Computed values

We ran r²SCAN on ZrRu4Ga3 (space group R-3m) and found that its V/N is 14.4 Å3/atom.

We ran r²SCAN+U+rVV10 on TlSnVCl6 (space group P312) and found that its V/N is 29.5 Å3/atom.

We ran r²SCAN+U on Ba4SrPu3O12 (space group C2/m) and found that its V/N is 17.0 Å3/atom.

When Sr3Rh7B2 (space group R-3m) is calculated with r²SCAN, the V/N is 16.5 Å3/atom.

We ran r²SCAN on HfPdAu2 (space group Pmmn) and found that its V/N is 17.2 Å3/atom.

We ran r²SCAN on TiPdPtCu (space group F-43m) and found that its V/N is 14.3 Å3/atom.

When BaAu2GaGe (space group P4/nmm) is calculated with r²SCAN, the V/N is 22.9 Å3/atom.

We ran r²SCAN+rVV10 on Cm3AsSe2 (space group Immm) and found that its V/N is 25.2 Å3/atom.

When BaRh3GeB (space group Cmcm) is calculated with r²SCAN, the V/N is 17.9 Å3/atom.

We ran r²SCAN on TaNb3V8 (space group P3m1) and found that its V/N is 15.0 Å3/atom.

We ran r²SCAN+rVV10 on In5Ga2Bi4 (space group P-1) and found that its V/N is 28.3 Å3/atom.

We ran r²SCAN on Ba2MgReN4 (space group P2_1/m) and found that its V/N is 17.1 Å3/atom.